| compound | case | method | remark | result |
|---|---|---|---|---|
| CH₂NH(ads) → CHNH(ads) + H(ads) on Si-terminated TaSi₂(10-12) | - | rev-vdW-DF2 | - | d_TS(C-H), breaking bond 1.67 Å; absolute value of the transition-state imaginary frequency, frozen slab 935 1/cm; net adsorbate charge at the transition state from Bader analysis -1.72 e; ΔZPE‡ (forward) -0.16 eV |
| a-WO₃ with 4.1 OH/nm² (W native oxide model) | tetrakis(dimethylamido)hafnium adsorbed, cell footprint 1.46 nm² | r²SCAN+rVV10 | one patch of a glass that a learned potential made | closest approach of the molecule's Hf to any surface O atom 2.21 Å; closest approach of the molecule's N to any surface W atom 2.15 Å; max. Δd/d_0 of the molecule's Hf-N bonds on adsorption 12 %; q_Bader of the adsorbed molecule 0.33 e |
| the gas-phase reaction Al(CH3)ClI → AlCl + CH3I | - | ωB97M(2)//PBE0-D3(BJ) | not checked against measurements | molar enthalpy of reaction at 298 K 253.8 kJ mol⁻¹ |
| a-Al₂O₃ slab with 7.2 surface OH per nm² | reaction RuCp2 → Ru(C5H5)* + C5H5* (RuCp2 = bis(cyclopentadienyl)ruthenium), cell footprint 1.11 nm² | HSE06-D3(BJ)//r²SCAN+rVV10 | r2SCAN+rVV10 missed its lab check on barriers; a higher saddle may lie on the way; one patch of a glass that a learned potential made; the saddle covers only part of the step; the saddle may be that of another motion; the slab has a lower form | ΔE‡ (from the adsorbed state) 3.50 eV; saddle-point energy relative to the isolated reactants 2.51 eV |
| zinc-blende gallium(III) arsenide | boron atom occupying an arsenic lattice site (B_As), using elemental reference phases for the atomic chemical potentials | DFT-HSE06 | not checked against measurements | formation energy with the Fermi level at midgap 2.49 eV; thermodynamically stable charge state at E_F = E_VBM + E_g/2 -2 e; charge-state -1 formation energy (E_F at the VB maximum) 3.43 eV; charge-state -2 formation energy (E_F at the VB maximum) 3.85 eV |
| hydrogenated amorphous silicon carbonitride (a-SiCN:H, 39 at.% H, Si₃₆N₂₂C₂₈H₅₄ cell) | reaction Si-H + HBr → Si-Br + H2 of one molecule with one Si-H bond, attack at Si with 1 H, 1 N and 2 C nearest neighbors, breaking a typical 1.5 Å bond to H, itself attached to 1 Si | r²SCAN on r²SCAN+rVV10 geometries | not checked against measurements; the glass is a bond-switching model | energy of the pre-reaction complex relative to the gas-phase molecule and the bare glass -0.23 eV |
| stepped Si(001)-(2×1) with rebonded SB steps, H-terminated except at the reaction site | reaction GeH3CH3(g) → GeH2CH3* + H* (dissociative adsorption) at two neighbouring rebonded atoms at a step's foot (bare Si and bare Si), cell cross-section 4.73 nm² parallel to the surface | RPBE//r²SCAN+rVV10 | not checked against measurements | adsorption energy before reaction (negative if bound) 0.08 eV; ΔE_rxn from the separated reactants to the product -2.16 eV |
| reaction Nb(N(CH3)2)* → Nb(CH3NCH2)* + H* on Si-terminated NbSi2(10-12) | - | rev-vdW-DF2 | this method puts whole depositions too far uphill | reaction energy relative to isolated adsorbed species, without coadsorbate interactions 0.17 eV |
| gas-phase dissociation Si(NMe2)2(OMe)⁻ → Si(NMe2)2 + OCH3⁻ | - | ωB97M-V//ωB97X-D3(BJ) | not checked against measurements | ΔE_diss(0 K) 2.47 eV |
| gaseous N,N'-dimethylacetamidine (HMe-amd) | C atom (bonded to 3 H and C), gas phase, single molecule | HSE06 ΔSCF on r²SCAN+rVV10 geometries | - | C 1s XPS binding energy on the vacuum scale with single-line experimental calibration 290.95 eV; C 1s XPS peak shift in binding energy, referenced to C with 4 bonded H neighbours in CH₄ vapour 0.11 eV |
| neutral Na atom interacting with a neutral V atom in vacuum | state: lowest found, energy reference: free atoms | scalar-relativistic PBE0 | not checked against measurements | pair interaction energy at an interatomic distance of 1.6 Å 4.767 eV; pair interaction energy at an interatomic distance of 1.8 Å 2.399 eV; pair interaction energy at an interatomic distance of 2 Å 0.997 eV; pair interaction energy at an interatomic distance of 2.2 Å 0.153 eV; pair interaction energy at an interatomic distance of 2.4 Å -0.321 eV; pair interaction energy at an interatomic distance of 2.6 Å -0.571 eV |
| the aqueous cleavage of the Sn-O bond of Sn(OH)3-OSn(OH)3 (a cluster model of SnO2) by OH⁻ | 6 further explicit waters, etchant at 1 mol/L, hydrolysis | ωB97M-V/C-PCM//B3LYP-D4 | this method missed its lab check; includes the metal's uptake of water; the metal may hold too few waters; forms with a further bridge, which can be much lower, were left out | free energy of the pre-reaction complex with respect to the isolated reactants at 25 °C -180.5 kJ mol⁻¹; ΔG of the product complex vs. separated reactants (25 °C) -139.2 kJ mol⁻¹ |
| the reaction Rh(CH3CH(CH2)CH3)Cl2* + H* → RhCl2* + CH3CH(CH3)CH3* on Al/Rh-terminated RhAl(110) | - | RPBE//rev-vdW-DF2 | - | barrier height from the separately adsorbed reactants 0.82 eV |
| a-SiO₂ with 4.1 surface OH sites per nm² | loss peak (mostly the O-H stretch of hydrogen-bonded OH bonded to Si) in the infrared difference spectrum (after less before, reacting groups only, field normal to the surface, 20 cm-1 line width) of the step O-H* + SiMe2(NMe2)2 → O-SiMe(NMe2)2* + CH4, cell covering 1.5 square nanometres | r²SCAN+rVV10 | not checked against measurements; one small patch, and a learned potential made the glass; the product may have lower forms | IR intensity loss per cell (equivalent single line of the same peak height) 12 km/mol |
| C at the coincidence interface of Ru(0001) with N-terminated TiN(111) | one solute atom per 1.01 nm², matched at 16:13 surface cells, rotated by 13.9°, TiN strained by 0.3% and 0.3% | DFT-PBEsol | the same calculation in r2SCAN missed its lab check; an idealized interface, with no sites tried inside the TiN | solute-induced change in the work of separation per solute atom in the Rice-Wang model, solute on the TiN side after fracture (negative = embrittling) -1.34 eV |
| AlBrI₂ adspecies on the Al termination of Al₃Ti(110) | - | rev-vdW-DF2 | - | ΔE_ZPE upon adsorption 0 eV; q_Bader(ads) -1.21 e; work function shift on adsorption at 1 adsorbate per 1.4 nm² 0.35 eV; maximum harmonic vibrational wavenumber of the adsorbate 267 1/cm |